With r²SCAN+U, we obtain for CaNi₂O₄ (I4₁/amd) a μ_Ni of 1.01 μB and a μ_O of -0.03 μB. Calculations on SrNiCr₂O₈ (R3̄) with r²SCAN+U yield a μ_Ni of 1.68 μB and a μ_Cr of 0.04 μB. With r²SCAN, we obtain for Na2Np2VS6 (C2/m) a μ_Np of 3.09 μB and a μ_V of 2.22 μB. Calculations on GdZn₃ (Cmcm) with r²SCAN yield a μ_Gd of 7.18 μB. With r²SCAN+rVV10, we obtain for Rb₃TlNp₃S₈ (R3̄m) a μ_Tl of -0.06 μB and a μ_Np of 3.04 μB. With r²SCAN, we obtain for TiCoPt₂ (I4/mmm) a μ_Ti of -0.23 μB, a μ_Co of 1.95 μB and a μ_Pt of 0.13 μB. Calculations on KLiVF₆ (C2) with r²SCAN+U yield a μ_V of 0.79 μB. Calculations on Y8PdAg2 (C2/m) with r²SCAN yield a μ_Pd of 0.07 μB. With r²SCAN+U, we obtain for Li₆Co₂OF₁₁ (P1) a μ_O of -0.23 μB. Calculations on Li₂SrPaBr₈ (P1̄) with r²SCAN+rVV10 yield a μ_Pa of 0.97 μB. Calculations on EuNpO₃ (Pnma) with r²SCAN yield a μ_Eu of 6.61 μB and a μ_Np of 2.73 μB. With r²SCAN+U, we obtain for RbPuO₃(SeO₃) (P1) a μ_Pu of 1.05 μB. With r²SCAN, we obtain for NiPt₂ (Immm) a μ_Ni of 1.00 μB and a μ_Pt of 0.41 μB. With r²SCAN+rVV10, we obtain for C₂₂H₃₂N₂NiO₁₀ (P1) a μ_Ni of 1.63 μB. Calculations on Sr₂Ca₁₇ (R3̄m) with r²SCAN yield a μ_Sr of 0.05 μB. With r²SCAN, we obtain for RhPd4 (R-3m) a μ_Rh of 1.27 μB.